DFT results

| crystal | space group | case | theory | remark | result |
|---|---|---|---|---|---|
| the reaction CH3CH(CH3)O* + N2H4* → CH3CH(CH3)OH* + NH2NH* on N/Ti-terminated TiN(100) | - | - | harmonic transition-state theory on rev-vdW-DF2 | this method missed its lab check on barriers; a lower minimum lies just before the saddle | log10 of the forward rate constant in s⁻¹ (200 °C, per site at unit coverages) 7.2; log10 of the forward rate constant in s⁻¹ (300 °C, per site at unit coverages) 8.4; log10 of the forward rate constant in s⁻¹ (400 °C, per site at unit coverages) 9.2 |
| amorphous InGaZnO4 (cooled at 3 K/ps) | - | H atom (of a hydroxyl; nearest O at 0.980 and 1.93 Å; its O has In at 2.11 Å (which has 6 O), In at 2.14 Å (6 O)) at interstitial H (charge +1; as a hydroxyl; nearest metals In at 2.6 Å, Zn at 2.6 Å, In at 2.6 Å, Ga at 2.7 Å and Zn at 2.9 Å) | r²SCAN | such values missed their lab check, which had only other elements; a learned potential made the glass; includes a lasting rearrangement of the glass | quadrupole coupling C_Q of ²H 0.247 MHz; field-gradient asymmetry η 0.10 |
| gas-phase dissociative ionization e⁻ + ZnCl2(OMe2) → ZnCl(OMe2) + Cl⁺ + 2 e⁻ | - | - | B2GP-PLYP-D3(BJ)//ωB97X-D3(BJ) | not checked against measurements | thermochemical threshold energy at 0 K 17.48 eV |
| MoCl5 adsorbed on the hydroxylated monoclinic HfO2 (-111) surface (2.3 terminal OH/nm² and 2.3 bridging OH/nm²) | - | coverage 0.76 per nm², intact | RPBE-D3//r2SCAN+rVV10 | not checked against measurements; partly dissociated, with a bond stretched by over 18%; a bond of the surface opens | adsorption energy (negative if bound) -2.69 eV |
| amorphous In-Ga-Zn oxide (In:Ga:Zn = 1:4:1) | - | O atom (bonded to 3 Ga; 2.49 Å from the defect) at an O vacancy holding two H (charge +2; as one H on metal and a hydroxyl; the missing O was bonded to 1 In and 2 Ga; nearest metals Ga at 1.6 Å, Ga at 2.0 Å, In at 2.6 Å, Ga at 3.2 Å and Ga at 3.3 Å) | LAK on r2SCAN geometries | such values missed their lab check; a learned potential made the glass | quadrupole coupling C_Q of ¹⁷O 5.58 MHz |
| a-InGaO (In:Ga = 3:1) | - | 10 O atoms (those within 4 Å of the defect) at interstitial H (charge -1; as H on metal; nearest metals Ga at 1.5 Å, In at 2.3 Å, In at 2.5 Å, In at 3.3 Å and Ga at 3.4 Å) | r²SCAN | not checked against measurements; a learned potential made the glass; usually not the lowest form at this charge; includes a lasting rearrangement of the glass; without the cell's charged background, about 0.2 eV higher per unit of positive charge | mean initial-state O 1s binding-energy shift (relative to the same atoms without the defect) -0.09 eV |
| zinc-blende GaAs | F-43m | Ta on Ga's site | r2SCAN with HSE06 band edges | - | zero phonon line (electron capture at charge +1) 0.82 eV; relaxation energy (electron capture at charge +1) 0.12 eV; mean phonon energy (electron capture at charge +1) 25 meV; lower bound on the Huang Rhys factor (electron capture at charge +1) 4.6; classical barrier to nonradiative capture (electron capture at charge +1) 1.04 eV; emission width at 300 K (electron capture at charge +1) 0.19 eV |
| clean NiAl(110) | - | P atom (bonded to 3 H, and to Ni of the surface) of intact adsorbed PH3, coverage 1.08 per nm² | r2SCAN+rVV10 | - | shortest bond length P-H 1.41 Å; longest bond length P-H 1.42 Å; bond length P-Ni (to the surface) 2.15 Å; height above the adsorbate-free surface's top heavy atom 2.2 Å |
| gas-phase electron-impact dissociative ionization e + MoSF → MoS⁺ + F + 2e | - | - | r2SCAN-D4//ωB97X-D3(BJ) | not checked against measurements | thermochemical threshold energy at 0 K 13.13 eV |
| a-GaZnO (Ga:Zn = 1:1) | - | O atom (neighbours Ga at 1.85 Å (which has 4 O), Zn at 2.01 Å (5 O), Zn at 2.04 Å (4 O), Zn at 2.07 Å (4 O); 2.53 Å from the defect) at interstitial H (charge 0; as H on metal; nearest metals Zn at 1.7 Å, Zn at 1.8 Å, Ga at 3.2 Å, Ga at 3.3 Å and Ga at 3.3 Å) | HSE06 on r2SCAN geometries | a learned potential made the glass; the structure isn't a minimum in HSE06; this form is never the stable one in HSE06 | net s spin on the atom (in its PAW sphere) 0.005 electrons; net p spin on the atom (in its PAW sphere) 0.106 electrons |
| Mo thermal ALD on the Mo(110) surface with Mo(acac)3 as the precursor and O2 as the co-reactant | - | doses: 10 Pa for 2 s then 100 Pa for 10 s, with 5 s purges, acac: acetylacetonate | a mean-field microkinetic model on RPBE//rev-vdW-DF2 (worse than guessing on published processes) | this model missed its lab check; the precursor already loosens a ligand as it lands; the model has no sink for the precursor's carbon, so any that stays limits growth; no sign that the precursor is stable; saturation is unsure, as dense layers rebuild the surface | highest temperature of the ALD window (scanned from 50 to 400 °C) 400 °C |
| the reaction Ru(C2H5)Cp(CO)* → Ru(C2H5)(Cp)* + CO* on Ru(0001) | - | - | harmonic transition-state theory on rev-vdW-DF2 | this method missed its lab check on barriers | log10 of the forward rate constant in s⁻¹ (200 °C) 11.7; log10 of the forward rate constant in s⁻¹ (300 °C) 12.0; log10 of the forward rate constant in s⁻¹ (400 °C) 12.3; log10 of the backward rate constant in s⁻¹ (300 °C, per site at unit coverages) 9.3 |
| Ti | P63/mmc, #194 | one fluorine atom captured by a single vacancy, F next to 5 Ti | r²SCAN | rough, from a coarse k-mesh | relaxation volume 0.3 Å³ |
| clean C54-TiSi2(001) relative to a-HfO2 with a surface coverage of 6.7 OH nm⁻² | - | initial uptake of MoO2Cl2 after the inhibitor (dimethylamino)trimethylsilane (100 Pa; a full layer wherever it stays), precursor at 10 Pa | transition-state theory on r2SCAN+rVV10 (no better than guessing on published processes) | this method missed its lab check on sticking probabilities; first steps on ideal surfaces, not a film's selectivity; one patch of a glass that a learned potential made; the slab has a lower form; this approach missed its lab check on selectivity | log10 of the uptake rate on TiSi2(001) over that on HfO2 (250 °C) 2.0 |
| silicon (100)-(2×1) surface with one OH group and one hydrogen atom per dimer and the groups lined up on one side of the row | - | band of the antisymmetric C-H stretch of CH3 bonded to C (6 modes per cell) at the reacting site after the step O-H* + Hf(NEtMe)4 → O-Hf(NEtMe)3* + HNEtMe, 1.2 nm² cell | rev-vdW-DF2 | not checked against measurements; the product may have lower forms | infrared intensity (per cell, field normal to the surface) 55 km/mol |
| reaction RhCp(CO)2* → Rh(cyclo[CCHCHCHCH])(CO)2* + H* on Rh(111) precovered with 3.8 NH per nm² | - | 1.57 nm² cell | r2SCAN+rVV10//rev-vdW-DF2 | the same calculation in rev-vdW-DF2 missed its lab check on clean surfaces' barriers; the slab's lower magnetic state isn't used | activation barrier from the adsorbed reactant 0.66 eV; energy of the transition state relative to the gas-phase reactant -2.69 eV; energy of the transition state less that on the clean surface, both relative to the gas 0.52 eV |
| YCo2B2 | I4/mmm | (111) top surface, current along [1-10], single crystal with fully diffuse surfaces | r2SCAN + a Boltzmann size-effect model | not checked against measurements; its bulk resistivity comes from a calculation that missed its lab check | square-wire resistivity at 295 K (5 nm wide) 56.5 μΩ cm; square-wire resistivity at 295 K (10 nm wide) 35.4 μΩ cm; square-wire resistivity at 295 K (20 nm wide) 24.6 μΩ cm |
| amorphous SiOCN with 11% H (modelled as Si40O40N18C10H14) | - | one Xe atom, at one cell's bottleneck, in a ring of 9 Si, 6 N and 3 O atoms, centred 1.75 Å from the nearest atom of the undisturbed glass, closest contact Xe to H 2.48 Å | transition-state theory on r2SCAN+rVV10 | not checked against measurements; the glass is a bond-switching model; may hold only below about 10^4 Pa; uncertain by an order of magnitude or more; a real film may be far more permeable | log10 of the permeability in mol/(m s Pa) (that cell's, dilute gas, 25 °C) -55.5 |
| α-quartz SiO2(0001) with 9.7 geminal silanols per nm² | - | etch step (*O)SiF3 + H2O(g) → *OH + SiF3(OH)(g) (H2O breaking the last Si-O back bond; once the site has reacted with 1 HF), 1.44 nm² cell | RPBE//r2SCAN+rVV10 | r2SCAN+rVV10 missed its lab check on barriers | activation barrier (from the adsorbed state) 1.25 eV; transition-state energy (relative to the separated reactants) 1.56 eV; reverse barrier (from the adsorbed products) 2.06 eV; overall barrier (largest rise from any state to a later one, desorption included) 1.56 eV |
| a free-standing (001) film of 8 cation layers cut from non-polar orthorhombic (Pbcn) ZrO2 | - | indexed on a 5.0 × 5.6 × 5.2 Å cell, bare | one-shot HSE06 on r2SCAN+rVV10 orbitals and geometries | not checked against measurements; the Pbcn crystal isn't quite a minimum; the film left that phase as it relaxed, and what it became depends on the search; the k-mesh can miss a band edge | ionisation energy (mean of both faces) 8.41 eV; electron affinity (mean of both faces) 3.27 eV; computed band gap (counting any surface states) 5.14 eV |
| defect complex V_O + 2 H near the heterointerface of an amorphous SiO2 film on amorphous InGaZnO4 | - | 0.8 Å into the amorphous InGaZnO4 from interface 1 | HSE | one site in one model; the passivant doesn't stay bonded at the defect; its depth differs with its charge | net spin moment (charge state +4) 0.00 μB |
| amorphous multicomponent oxide with In, Ga and Zn cations in a mole ratio of 3:1:2 | - | O atom (bonded to 2 In and 1 Ga at 1.90 to 2.09 Å), defect-free, quenched sample 6 | LAK on r2SCAN geometries | such values missed their lab check; a learned potential made the glass | quadrupole coupling C_Q of ¹⁷O 3.70 MHz |
| gas-phase reaction BMe2(OtBu) → BMe(OtBu) + Me | - | - | CCSD(T)//PBE0-D3(BJ) | not checked against measurements | bond dissociation enthalpy at 298 K 413.1 kJ/mol |
| ligand redistribution TiBr4(g) + SiH2I2(g) → TiBr3I(g) + SiH2BrI(g) | - | - | ωB97X-D3(BJ) | - | Ti-Br distance (reacting bond in the first reactant) 2.30 Å; Ti-Br Mayer bond order (reacting bond in the first reactant) 1.24; Hirshfeld charge on the Ti in the first reactant 0.30 e; Si-I distance (reacting bond in the second reactant) 2.41 Å; Si-I Mayer bond order (reacting bond in the second reactant) 1.18; Hirshfeld charge on the Si in the second reactant 0.24 e |
| Si(001) surface with a 2×1 surface unit cell and H termination | - | reaction Si2H6(g) + H* → Si2H5* + H2(g) (exchange with a surface group; the molecule's Si atom gives one of its own H atoms to the leaving group, and takes the surface's) at a surface Ge atom next to Si, 2.36 nm² cell | r2SCAN+rVV10 | - | length of the new Si-Ge bond in the product 2.39 Å; length of the new Si-H bond in the product 1.49 Å |
| gaseous WClBr | - | name: bromochlorotungsten | ωB97M-V//ωB97X-D3(BJ) | a ground state's spin is unsure | electronic energy of the triplet relative to the quintet 0.11 eV |
| the gas-phase abstraction NbI5 + CH3 → NbI4 + CH3I | - | - | ωB97X-D3(BJ) | - | reaction entropy at 298 K and 1 bar 18.1 J/(mol K); zero-point contribution to the reaction enthalpy 17.2 kJ/mol |
| wurtzite GaN | P63mc, #186 | cobalt at the gallium position, net spin 4 μB at charge 0 and 3 μB at charge -1 | r²SCAN | such values missed their lab check | emission width at 0 K (electron capture at charge 0) 0.40 eV; emission width at 0 K (hole capture at charge -1) 0.40 eV |
| the reaction TiBr4* + Si* → TiBr3* + SiBr* on Si-terminated C54-TiSi2(111) precovered with 8.8 Si per nm² | - | 1.36 nm² cell | r2SCAN+rVV10//rev-vdW-DF2 | the same calculation in rev-vdW-DF2 missed its lab check on clean surfaces' barriers | activation barrier from the separately adsorbed reactants 0.72 eV; energy of the transition state less that on the clean surface, both relative to the gas 1.04 eV |
| gaseous InMe(nPr) | - | name: methyl(propyl)indium | ωB97M-V without VV10//ωB97X-D3(BJ) | - | dipole moment 0.51 D |
| gas-phase DEA pathway of C4H2 with CHCC⁻ as the ionic fragment and CH as the neutral fragment | - | parent molecule: butadiyne | PBE0-D3(BJ)//ωB97X-D3(BJ) | not checked against measurements; a ground state's spin is unsure | thermochemical threshold energy at 0 K 6.81 eV |
| the reaction IrO(EtCp)* → Ir(EtCp)* + O* on Ir(111) | - | - | harmonic transition-state theory on r2SCAN+rVV10//rev-vdW-DF2 | the same calculation in rev-vdW-DF2 missed its lab check on barriers | log10 of the forward rate constant in s⁻¹ (200 °C) 8.5; log10 of the forward rate constant in s⁻¹ (300 °C) 9.5; log10 of the forward rate constant in s⁻¹ (400 °C) 10.2; log10 of the backward rate constant in s⁻¹ (300 °C, per site at unit coverages) 5.7 |